Computed values

Formula, Space group, Method, Result
CrB-type YGe, Cmcm, r2SCAN meta-GGA, 300 K resistivity of 8-nm-wide square nanowires calculated with the r²SCAN functional 20.3 micro-ohm cm
AgAl4Si2Sr, "R-3m, #166", r2SCAN meta-GGA, shear modulus 42 GPa; E 105 GPa
Mn5TiO12, Cmmm, HSE06 hybrid DFT, net magnetization 0.00 μ_B/atom
BaLi2Sc2Te6Y2, "R-3m, #166", HSE06 hybrid DFT, net magnetization 0.00 μ_B/atom